DFT results

Q: What does r2SCAN meta-GGA give for W3Mo3Al2 (space group R32, rhombohedral)?
A: The V_zz at the Al nucleus is -0.01 ×10²¹ V/m².

Task: estimate the r2SCAN meta-GGA result for MnRh2Se4 (space group Fd-3m, cubic).
Answer: V_zz at the Mn nucleus 0.00 ×10²¹ V/m², V_zz at the Rh nucleus -3.72 ×10²¹ V/m², EFG asymmetry parameter η at the Rh site 0.00, V_zz at the Se nucleus -1.50 ×10²¹ V/m² and EFG asymmetry parameter η at the Se site 0.00

Q: What does r²SCAN+rVV10 give for FeIn2S4 (space group I-42m, tetragonal)?
A: The V_zz at the Fe nucleus is 15.9 ×10²¹ V/m², the EFG asymmetry parameter η at the Fe site is 0.00, the V_zz at the In nucleus is -0.55 ×10²¹ V/m², the EFG asymmetry parameter η at the In site is 0.05, the absolute value of eQV_zz/h at the indium nucleus is 10.3 MHz and the maximum indium nuclear quadrupole resonance (NQR) frequency is 1.71 MHz.

Q: What does r²SCAN+rVV10 give for Ba2NdInS5 (space group Cmc2_1, orthorhombic)?
A: The V_zz at the In nucleus is 11.5 ×10²¹ V/m², the EFG asymmetry parameter η at the In site is 0.74, the absolute value of eQV_zz/h at the indium nucleus is 215 MHz and the maximum indium nuclear quadrupole resonance (NQR) frequency is 34.2 MHz.

Q: What does r²SCAN+rVV10 give for Pb4AtBr7 (space group P3m1, trigonal)?
A: The V_zz at the At nucleus is 20.3 ×10²¹ V/m² and the EFG asymmetry parameter η at the At site is 0.00.

Q: What does r2SCAN meta-GGA give for BaRh2Sn2 (space group Fddd)?
A: The V_zz at the Sn nucleus is 22.8 ×10²¹ V/m² and the EFG asymmetry parameter η at the Sn site is 0.46.

Q: What does r²SCAN+rVV10 give for Rb2Mg3SiAs4 (space group C222)?
A: The V_zz at the As nucleus is 17.6 ×10²¹ V/m², the EFG asymmetry parameter η at the As site is 0.39, the absolute value of eQV_zz/h at the arsenic nucleus is 132 MHz and the maximum arsenic nuclear quadrupole resonance (NQR) frequency is 67.6 MHz.

Task: estimate the r2SCAN meta-GGA result for NiRu2Al3 (space group P4/mmm).
Answer: V_zz at the Ni nucleus -3.74 ×10²¹ V/m², EFG asymmetry parameter η at the Ni site 0.00, absolute value of eQV_zz/h at the nickel nucleus 14.6 MHz, maximum nickel nuclear quadrupole resonance (NQR) frequency 7.32 MHz, V_zz at the Ru nucleus 1.01 ×10²¹ V/m² and EFG asymmetry parameter η at the Ru site 0.00

Task: estimate the r²SCAN+rVV10 result for C10H10Br2CdN2S2 (space group Fdd2, orthorhombic).
Answer: V_zz at the S nucleus 19.7 ×10²¹ V/m², EFG asymmetry parameter η at the S site 0.50, absolute value of eQV_zz/h at the sulfur nucleus 33.0 MHz, maximum sulfur nuclear quadrupole resonance (NQR) frequency 17.2 MHz, V_zz at the Br nucleus 20.3 ×10²¹ V/m² and EFG asymmetry parameter η at the Br site 0.36

Task: estimate the r²SCAN+rVV10 result for Ba2CaPd4Bi3 (space group P-4m2).
Answer: V_zz at the Ba nucleus 3.51 ×10²¹ V/m², EFG asymmetry parameter η at the Ba site 0.87, absolute value of eQV_zz/h at the barium nucleus 20.0 MHz, maximum barium nuclear quadrupole resonance (NQR) frequency 11.2 MHz, V_zz at the Ca nucleus 3.42 ×10²¹ V/m² and EFG asymmetry parameter η at the Ca site 0.00

Task: estimate the r²SCAN+rVV10 result for C26H26F6N8O6Si (space group P-1, triclinic).
Answer: V_zz at the Si nucleus -1.09 ×10²¹ V/m² and EFG asymmetry parameter η at the Si site 0.58

Q: What does r2SCAN meta-GGA give for CaZnOS (space group Pca2_1, orthorhombic)?
A: The V_zz at the Ca nucleus is -2.37 ×10²¹ V/m², the EFG asymmetry parameter η at the Ca site is 0.80, the absolute value of eQV_zz/h at the calcium nucleus is 2.34 MHz, the maximum calcium nuclear quadrupole resonance (NQR) frequency is 0.467 MHz, the V_zz at the Zn nucleus is 5.59 ×10²¹ V/m² and the EFG asymmetry parameter η at the Zn site is 0.29.

Q: What does r2SCAN meta-GGA give for Ba3Sn9Bi2 (space group Immm)?
A: The V_zz at the Bi nucleus is -46.6 ×10²¹ V/m², the EFG asymmetry parameter η at the Bi site is 0.15, the absolute value of eQV_zz/h at the bismuth nucleus is 476 MHz and the maximum bismuth nuclear quadrupole resonance (NQR) frequency is 79.1 MHz.

Q: What does r2SCAN meta-GGA give for TiNbGe (space group P-62m, hexagonal)?
A: The V_zz at the Ti nucleus is -1.39 ×10²¹ V/m², the EFG asymmetry parameter η at the Ti site is 0.13, the absolute value of eQV_zz/h at the titanium nucleus is 8.32 MHz, the maximum titanium nuclear quadrupole resonance (NQR) frequency is 1.78 MHz, the V_zz at the Nb nucleus is -3.84 ×10²¹ V/m² and the EFG asymmetry parameter η at the Nb site is 0.93.

Task: estimate the r2SCAN meta-GGA result for SrTc2F11 (space group I4/mcm, tetragonal).
Answer: V_zz at the Sr nucleus 2.92 ×10²¹ V/m², EFG asymmetry parameter η at the Sr site 0.04, absolute value of eQV_zz/h at the strontium nucleus 21.5 MHz, maximum strontium nuclear quadrupole resonance (NQR) frequency 3.59 MHz, V_zz at the Tc nucleus -11.7 ×10²¹ V/m² and EFG asymmetry parameter η at the Tc site 0.61

Q: What does r2SCAN meta-GGA give for Sr3Ga3Ge2SbO14 (space group P321, trigonal)?
A: The V_zz at the Sb nucleus is -4.39 ×10²¹ V/m², the EFG asymmetry parameter η at the Sb site is 0.00, the absolute value of eQV_zz/h at the antimony nucleus is 57.6 MHz and the maximum antimony nuclear quadrupole resonance (NQR) frequency is 17.3 MHz.

Task: estimate the r2SCAN meta-GGA result for Fr2NaYbF6 (space group Fm-3m, cubic).
Answer: V_zz at the F nucleus 2.32 ×10²¹ V/m² and EFG asymmetry parameter η at the F site 0.09

Q: What does r2SCAN meta-GGA give for LaAu2Ga (space group P63/mmc)?
A: The V_zz at the La nucleus is -2.93 ×10²¹ V/m², the EFG asymmetry parameter η at the La site is 0.00, the absolute value of eQV_zz/h at the lanthanum nucleus is 14.6 MHz, the maximum lanthanum nuclear quadrupole resonance (NQR) frequency is 3.13 MHz, the V_zz at the Ga nucleus is 5.03 ×10²¹ V/m² and the EFG asymmetry parameter η at the Ga site is 0.00.

Task: estimate the r2SCAN meta-GGA result for AgNi2VSe4 (space group P-42m).
Answer: V_zz at the V nucleus 2.94 ×10²¹ V/m², EFG asymmetry parameter η at the V site 0.00, absolute value of eQV_zz/h at the vanadium nucleus 3.70 MHz, maximum vanadium nuclear quadrupole resonance (NQR) frequency 0.793 MHz, V_zz at the Se nucleus -9.34 ×10²¹ V/m² and EFG asymmetry parameter η at the Se site 0.74

Q: What does r2SCAN meta-GGA give for Rh4Zn2SnGe (space group P4/mmm, tetragonal)?
A: The V_zz at the Rh nucleus is 2.33 ×10²¹ V/m², the EFG asymmetry parameter η at the Rh site is 0.51, the V_zz at the Sn nucleus is -5.14 ×10²¹ V/m², the EFG asymmetry parameter η at the Sn site is 0.00, the V_zz at the Ge nucleus is -1.64 ×10²¹ V/m² and the EFG asymmetry parameter η at the Ge site is 0.00.

Task: estimate the r2SCAN meta-GGA result for Sc3Ru3As2P (space group P-62m, hexagonal).
Answer: V_zz at the Sc nucleus -1.23 ×10²¹ V/m², EFG asymmetry parameter η at the Sc site 0.69, absolute value of eQV_zz/h at the scandium nucleus 6.52 MHz, maximum scandium nuclear quadrupole resonance (NQR) frequency 1.33 MHz, V_zz at the Ru nucleus 0.92 ×10²¹ V/m² and EFG asymmetry parameter η at the Ru site 0.12

Q: What does r²SCAN+U give for bonshtedtite (Na3Fe(CO3)(PO4))?
A: The V_zz at the Fe nucleus is 16.7 ×10²¹ V/m², the EFG asymmetry parameter η at the Fe site is 0.33, the V_zz at the C nucleus is 3.06 ×10²¹ V/m², the EFG asymmetry parameter η at the C site is 0.05, the V_zz at the P nucleus is -0.74 ×10²¹ V/m² and the EFG asymmetry parameter η at the P site is 0.72.

Q: What does r²SCAN+rVV10 give for RbAcTiSe4 (space group P2_1/m, monoclinic)?
A: The V_zz at the Ti nucleus is -2.74 ×10²¹ V/m², the EFG asymmetry parameter η at the Ti site is 0.29, the absolute value of eQV_zz/h at the titanium nucleus is 16.4 MHz and the maximum titanium nuclear quadrupole resonance (NQR) frequency is 3.48 MHz.

Q: What does r2SCAN meta-GGA give for Zr2N (space group P4_2/mnm, tetragonal)?
A: The V_zz at the Zr nucleus is 8.76 ×10²¹ V/m², the EFG asymmetry parameter η at the Zr site is 0.44, the absolute value of eQV_zz/h at the zirconium nucleus is 37.3 MHz, the maximum zirconium nuclear quadrupole resonance (NQR) frequency is 10.8 MHz, the V_zz at the N nucleus is 0.18 ×10²¹ V/m² and the EFG asymmetry parameter η at the N site is 0.78.